amorphous HfO2 surface with an OH density of 6.7 nm⁻², reaction O-H* + HfCp(OMe)3 → O-Hf(C5H5)(OMe)2* + MeOH (HfCp(OMe)3 = (cyclopentadienyl)trimethoxohafnium) at a full inhibitor layer of acetic acid (bound by AcOH + OH* → C2H3O2* + H2O; 6.7 per nm²), less one molecule per cell,, surface cell area 1.19 nm² | ωB97M-V//r2SCAN+rVV10 (remark: not checked against measurements; one patch of a glass that a learned potential made; other bonds change too) | E(separated products) − E(separated reactants) -0.72 eV
clean TiN(100), reaction Mo(cht)(CO)3 → C10H7MoO3* + H* (by C-H scission, on the surface's metal atoms; Mo(cht)(CO)3 = tricarbonyl(cycloheptatriene)molybdenum) at a full inhibitor layer of bis(dimethylamino)dimethylsilane (bound by SiMe2(NMe2)2 → SiC4H12N* + C2H6N*; 1.1 per nm²), less one molecule per cell,, surface cell area 1.78 nm² | r2SCAN+rVV10 (remark: not checked against measurements) | transition-state level, with the zero of energy at the separated reactants -0.77 eV | Ea from the adsorbed state 1.41 eV | transition-state destabilization by the inhibitor (positive if raised), inhibited minus uninhibited surface at their respective best sites -0.05 eV | ΔE, separated reactants → adsorbed products -1.15 eV
α-cristobalite SiO2(101) surface with 4.9 OCH3 groups per nm², Mo(CO)6 adsorbed, surface cell area 1.63 nm² | optB88-vdW//r2SCAN+rVV10 (remark: not checked against measurements; a lower, reacted state exists) | adsorption energy for molecular (undissociated) adsorption, negative if favorable -0.65 eV